First-principles data

At the DFT-r2SCAN level, the 121Sb Mössbauer parameters of tetrahedrite Cu12Sb4S13 shows a Sb isomer shift relative to InSb of -3.37 mm/s, an eQV_zz(Sb) of 10.37 mm/s, an EFG Vzz (Sb) of -23.6 ×10²¹ V/m² and an EFG asymmetry parameter η at the Sb site of 0.00.
At the DFT-r2SCAN level, the 121Sb Mössbauer parameters of Pt7Ge2Sb (I4/mmm) shows a Sb isomer shift relative to InSb of 0.00 mm/s, an eQV_zz(Sb) of -2.31 mm/s, an EFG Vzz (Sb) of 5.27 ×10²¹ V/m² and an EFG asymmetry parameter η at the Sb site of 0.00.
According to DFT-r2SCAN, the 121Sb Mössbauer parameters of IrSbTe (P21/c) has a Sb isomer shift relative to InSb of 0.47 mm/s, an eQV_zz(Sb) of -13.99 mm/s, an EFG Vzz (Sb) of 31.9 ×10²¹ V/m² and an EFG asymmetry parameter η at the Sb site of 0.12.
At the r2SCAN+rVV10 level, the 121Sb Mössbauer parameters of Fr2SbCl5 (I4mm) shows a Sb isomer shift relative to InSb of -6.92 mm/s, an eQV_zz(Sb) of 7.53 mm/s, an EFG Vzz (Sb) of -17.2 ×10²¹ V/m² and an EFG asymmetry parameter η at the Sb site of 0.00.
According to DFT-r2SCAN, the 121Sb Mössbauer parameters of NiHfSb (F-43m) has a Sb isomer shift relative to InSb of 3.01 mm/s and an eQV_zz(Sb) of 0.00 mm/s.
According to DFT-r2SCAN, the 121Sb Mössbauer spectrum of SbF3 (P212121) has a Sb isomer shift relative to InSb of -6.81 mm/s, an eQV_zz(Sb) of 16.68 mm/s, an EFG Vzz (Sb) of -38.0 ×10²¹ V/m² and an EFG asymmetry parameter η at the Sb site of 0.14.
At the DFT-r2SCAN level, the 121Sb Mössbauer parameters of Rh4Mg3Sb (R-3m) shows a Sb isomer shift relative to InSb of 3.55 mm/s, an eQV_zz(Sb) of 1.55 mm/s, an EFG Vzz (Sb) of -3.54 ×10²¹ V/m² and an EFG asymmetry parameter η at the Sb site of 0.00.
At the DFT-r2SCAN level, the 121Sb Mössbauer parameters of UPaSbN2 (I4mm) shows a Sb isomer shift relative to InSb of 0.81 mm/s, an eQV_zz(Sb) of 2.33 mm/s, an EFG Vzz (Sb) of -5.31 ×10²¹ V/m² and an EFG asymmetry parameter η at the Sb site of 0.12.
At the DFT-r2SCAN level, the 121Sb Mössbauer spectrum of Rh2GeSb (Pmc21) shows a Sb isomer shift relative to InSb of 1.54 mm/s, an eQV_zz(Sb) of 4.72 mm/s, an EFG Vzz (Sb) of -10.8 ×10²¹ V/m² and an EFG asymmetry parameter η at the Sb site of 0.77.
According to r2SCAN+rVV10, the 121Sb Mössbauer parameters of Au5Sb4 (I4/m) has a Sb isomer shift relative to InSb of -1.05 mm/s, an eQV_zz(Sb) of 6.69 mm/s, an EFG Vzz (Sb) of -15.2 ×10²¹ V/m² and an EFG asymmetry parameter η at the Sb site of 0.41.
At the DFT-r2SCAN level, the 121Sb Mössbauer parameters of PdDySb (P63mc) shows a Sb isomer shift relative to InSb of 2.02 mm/s, an eQV_zz(Sb) of -2.96 mm/s, an EFG Vzz (Sb) of 6.76 ×10²¹ V/m² and an EFG asymmetry parameter η at the Sb site of 0.00.
According to r2SCAN+rVV10, the 121Sb Mössbauer parameters of Ag2SbSe2S (Cmc21) has a Sb isomer shift relative to InSb of -4.23 mm/s, an eQV_zz(Sb) of 7.60 mm/s, an EFG Vzz (Sb) of -17.3 ×10²¹ V/m² and an EFG asymmetry parameter η at the Sb site of 0.15.
According to DFT-r2SCAN, the 121Sb Mössbauer parameters of Rh4Sr3Sb4 (I-43m) has a Sb isomer shift relative to InSb of 1.55 mm/s, an eQV_zz(Sb) of 6.61 mm/s, an EFG Vzz (Sb) of -15.1 ×10²¹ V/m² and an EFG asymmetry parameter η at the Sb site of 0.00.
At the DFT-r2SCAN level, the 121Sb Mössbauer spectrum of Mg3Rh3Sb (R-3m) shows a Sb isomer shift relative to InSb of 2.85 mm/s, an eQV_zz(Sb) of -1.98 mm/s, an EFG Vzz (Sb) of 4.52 ×10²¹ V/m² and an EFG asymmetry parameter η at the Sb site of 0.00.
According to DFT-r2SCAN, the 121Sb Mössbauer parameters of Ga2Tl2Sb2O7 (P-3m1) has a Sb isomer shift relative to InSb of -1.18 mm/s, an eQV_zz(Sb) of 14.83 mm/s, an EFG Vzz (Sb) of -33.8 ×10²¹ V/m² and an EFG asymmetry parameter η at the Sb site of 0.00.
According to r2SCAN+rVV10, the 121Sb Mössbauer parameters of Ge5SbTe4 (I4/mmm) has a Sb isomer shift relative to InSb of -1.25 mm/s, an eQV_zz(Sb) of 5.11 mm/s, an EFG Vzz (Sb) of -11.6 ×10²¹ V/m² and an EFG asymmetry parameter η at the Sb site of 0.00.
According to r2SCAN+rVV10, the 121Sb Mössbauer parameters of MgYSb (I4/mmm) has a Sb isomer shift relative to InSb of 1.72 mm/s, an eQV_zz(Sb) of -0.89 mm/s, an EFG Vzz (Sb) of 2.03 ×10²¹ V/m² and an EFG asymmetry parameter η at the Sb site of 0.00.
According to r2SCAN+rVV10, the 121Sb Mössbauer parameters of Ca5Sb3Br (P63/mcm) has a Sb isomer shift relative to InSb of 1.45 mm/s, an eQV_zz(Sb) of 3.87 mm/s, an EFG Vzz (Sb) of -8.84 ×10²¹ V/m² and an EFG asymmetry parameter η at the Sb site of 0.07.
According to DFT-r2SCAN, the 121Sb Mössbauer parameters of TiZrSbAs (P63mc) has a Sb isomer shift relative to InSb of 1.22 mm/s, an eQV_zz(Sb) of 2.13 mm/s, an EFG Vzz (Sb) of -4.85 ×10²¹ V/m² and an EFG asymmetry parameter η at the Sb site of 0.00.
According to DFT-r2SCAN, the 121Sb Mössbauer parameters of NiCaSb (Pnma) has a Sb isomer shift relative to InSb of 1.84 mm/s, an eQV_zz(Sb) of -3.30 mm/s, an EFG Vzz (Sb) of 7.53 ×10²¹ V/m² and an EFG asymmetry parameter η at the Sb site of 0.20.
According to r2SCAN+rVV10, the 121Sb Mössbauer parameters of Sb2Po2S (R-3m) has a Sb isomer shift relative to InSb of -6.39 mm/s, an eQV_zz(Sb) of 0.61 mm/s, an EFG Vzz (Sb) of -1.38 ×10²¹ V/m² and an EFG asymmetry parameter η at the Sb site of 0.00.
According to r2SCAN+rVV10, the 121Sb Mössbauer parameters of Ba5Sb2OS (P4/mmm) has a Sb isomer shift relative to InSb of 1.31 mm/s, an eQV_zz(Sb) of 0.10 mm/s, an EFG Vzz (Sb) of -0.23 ×10²¹ V/m² and an EFG asymmetry parameter η at the Sb site of 0.00.
According to DFT-r2SCAN, the 121Sb Mössbauer parameters of BiAg2SbSe4 (Imma) has a Sb isomer shift relative to InSb of -7.62 mm/s, an eQV_zz(Sb) of 0.38 mm/s, an EFG Vzz (Sb) of -0.86 ×10²¹ V/m² and an EFG asymmetry parameter η at the Sb site of 0.34.
At the r2SCAN+rVV10 level, the 121Sb Mössbauer parameters of ZnKSb (P-6m2) shows a Sb isomer shift relative to InSb of 1.35 mm/s, an eQV_zz(Sb) of 4.37 mm/s, an EFG Vzz (Sb) of -9.98 ×10²¹ V/m² and an EFG asymmetry parameter η at the Sb site of 0.00.